[PBEsol] a-SiO2 surface at a coverage of 4.1 OH/nm², band of the symmetric C-H stretch of CH3 bonded to C (one mode per cell) at the reacting site after the step O-H* + O-Si(nPr)Cl2* → (O)2Si(nPr)Cl* + HCl (earlier: Si(nPr)Cl3 binds at O-H and loses Cl as HCl), 1.5 nm² cell (remark: such values missed their lab check in r2SCAN+rVV10; one small patch, and a learned potential made the glass; the product may have lower forms): harmonic wavenumber = 2946 cm-1